Simulation summary

| formula | symmetry | functional | remark | E_form [eV/atom] |
|---|---|---|---|---|
| hexagonal Cr3AlN2 | No. 194 | SevenNet-l3i5 (machine-learned potential) | - | -0.4 |
| tetragonal Hf5Pt3 | No. 123 | DFT-PBEsol | - | -0.8 |
| SrCu2S2 | I4/mmm | PBEsol+D3 | - | -1.0 |
| hexagonal HfMoS2Te2 | No. 187 | PET-MAD-S 1.6 (machine-learned potential) | doubtful: it includes the strain energy of another functional's geometry | -0.7 |
| rhombohedral Hg7S2Se2Te3 | No. 160 | PBEsol+D3(BJ) | doubtful: it includes the strain energy of another functional's geometry | -0.1 |
| rhombohedral KLiTlP | No. 160 | RPA@r²SCAN | doubtful: it includes the strain energy of another functional's geometry | -0.4 |
| rhombohedral La2PtNi3 | No. 166 | WC | - | -0.5 |
| MgCd4S4Te | I-4m2 | MACE-MPA-0 (machine-learned potential) | - | -0.7 |
| orthorhombic Ag2InF5 | No. 63 | SevenNet-0+D3(BJ) (machine-learned potential) | - | -1.7 |
| In2SeS | Cm | PET-OMat-S+D3(BJ) (machine-learned potential) | doubtful: it relaxed to a cell whose proportions differ from the given one's by over 8% | -0.5 |
| rhombohedral Ti4Ru3 | No. 148 | PET-OMat-S (machine-learned potential) | - | -0.6 |
| tetragonal La2CuAu3In4 | No. 115 | DFT-r2SCAN | - | -0.6 |